Calculated properties

orthorhombic Cu7Ag (Cmmm, no. 65) / r²SCAN / absorption of a small sphere in water (400 to 700 nm) 29 μm²/μm³ / absorption of a small sphere in water (700 to 1350 nm) 1.0 μm²/μm³
Ni5AuZn4 (P4/mmm) / r²SCAN / width of hyperbolic range 0.00 eV / mean interband ε2 from 800 to 2500 nm 35
TbCu4In (F-43m) / r²SCAN / volume 15.4 Å³/atom
SrY2O4 (Pnma) / r²SCAN / hole mass (along c) 2.5 m_e / hole mass (along a) 3.1 m_e / hole mass (along b) 3.8 m_e
tetragonal YbRu2Ge2 (I4/mmm, no. 139) / r²SCAN / field gradient Vzz (Ru) 5.97 ×10²¹ V/m² / field gradient's asymmetry (Ru) 0.03 / quadrupole coupling size (Ru) 66.4 MHz / highest NQR line (Ru) 19.9 MHz / field gradient Vzz (Ge) 7.26 ×10²¹ V/m² / field gradient's asymmetry (Ge) 0.00
orthorhombic CsAgBr2 (Cmcm, no. 63) / HSE06 / calculated band gap 3.32 eV
monoclinic YNi8Si3 (C2/c, no. 15) / r²SCAN / nearest neighbours (Ni–Si) 2.32 Å / nearest neighbours (Ni–Ni) 2.35 Å / nearest neighbours (Y–Ni) 2.93 Å
Sc2Pd8As (P4/mmm) / r²SCAN (remark: metallic, and in good metals electrons carry most of the heat) / bulk over shear modulus 2.50 / longitudinal sound speed 5.05 km/s / transverse sound speed 2.58 km/s / mean sound speed 2.89 km/s / Debye temperature 342 K / minimum lattice thermal conductivity 0.90 W/(m K)